DFT results

r2SCAN+D3(BJ)-ATM predicts that Cs3TlCl4 [I4/mmm] has a formation energy from the elements of -2.01 eV/atom.

r2SCAN meta-GGA predicts that orthorhombic Ga₂TaSbO₈ [Cmmm, no. 65] has a formation energy from the elements of -2.20 eV/atom.

r2SCAN+D4 predicts that rhombohedral Zn₃GaAlS₆ [R3m, no. 160] has a formation energy from the elements of -0.99 eV/atom.

PET-MAD-S 1.6 (machine-learned potential) predicts that rhombohedral AgCl₃ [R3̄m, no. 166] has a formation energy from the elements of -0.31 eV/atom.

AM05 predicts that trigonal RbLi₂ScSb₂ [P3̄m1, no. 164] has a formation energy from the elements of -0.66 eV/atom.

r2SCAN+D3(BJ)-ATM+SOC predicts that rhombohedral RaAlInBr₆ [R3, no. 146] has a formation energy from the elements of -1.63 eV/atom.

SevenNet-0 (machine-learned potential) predicts that trigonal CsLiPdF₆ [P312, no. 149] has a formation energy from the elements of -2.07 eV/atom.

vdW-DF2 gives orthorhombic Li₃IrO₄ [Cmmm, no. 65] (remark: not the ground state) a formation energy from the elements of -1.91 eV/atom.

DFT (PBEsol) gives Cs4IF3 [Pm-3m] a formation energy from the elements of -2.18 eV/atom.

DFT-LDA predicts that orthorhombic Pb₂HgS₃ [Cmcm, no. 63] has a formation energy from the elements of -0.45 eV/atom.

rev-vdW-DF2 gives HfZrRh6 [P4/mmm] (remark: doubtful: it includes the strain energy of another functional's geometry) a formation energy from the elements of -0.70 eV/atom.

DFT (PBEsol) gives Cs6OSe2 [P-3m1] a formation energy from the elements of -1.08 eV/atom.